- La13Rh4Sb9Te4 (#146): DFT-PBEsol ΔE_f -1.2 eV/atom
- PbSbO2I (#107): r2SCAN+rVV10 ΔE_f -1.2 eV/atom
- LiLu3Co2C3 (#66), no spin: DFT (r2SCAN) ΔE_f -0.2 eV/atom
- Fe5O8 (#2): DFT (r2SCAN) ΔE_f -1.6 eV/atom
- CuMn5O8 (I-4m2): DFT (r2SCAN) ΔE_f -1.9 eV/atom
- KAu2I3 (#12): r2SCAN+rVV10 ΔE_f -0.5 eV/atom
- potassium dichloroargentate (KAgCl2) (#141): r2SCAN+rVV10 ΔE_f -1.5 eV/atom
- Ca2FeGaO5F (Cc): r2SCAN+U ΔE_f -2.6 eV/atom
- LiMn2Ge (#123): DFT (r2SCAN) ΔE_f -0.2 eV/atom
- barium manganese fluoride (BaMnF4) (#36): r2SCAN+U+rVV10 ΔE_f -3.6 eV/atom
- beta-silver orthovanadate: DFT (r2SCAN) ΔE_f -1.2 eV/atom
- Ce3Co11B4 (#191): DFT-PBE ΔE_f -0.4 eV/atom
- YRu3B2 (#191), no spin: DFT (r2SCAN) ΔE_f -0.5 eV/atom
- CsNiPO4 (#33): r2SCAN+U ΔE_f -2.2 eV/atom
- LiFe3O6 (#146): PBE+U ΔE_f -1.6 eV/atom
- Rb2SiF6 (P63mc): DFT (r2SCAN) ΔE_f -3.4 eV/atom [expt.: Rb2SiF6 (Fm-3m): formation enthalpy = -3.268 eV/atom (single crystal, 298 K)]
- Li4CrSbO6 (C2): DFT (r2SCAN) ΔE_f -2.2 eV/atom
- Na2H2F3(HF2) (C2/m): hybrid DFT (HSE06) ΔE_f -2.2 eV/atom
- Sr2TaMoO6 (#14): r2SCAN+U ΔE_f -3.1 eV/atom
- UBeSi (#194), no spin: DFT (r2SCAN) ΔE_f -0.2 eV/atom
- LaAlS3 (#62): DFT-PBE ΔE_f -1.6 eV/atom
- LiCoF4 (#4): DFT (r2SCAN) ΔE_f -2.5 eV/atom
- CaZr2N2 (P-3m1): DFT (r2SCAN) ΔE_f -1.3 eV/atom
- Li2AlMoO4 (#2), no spin: r2SCAN+U ΔE_f -2.5 eV/atom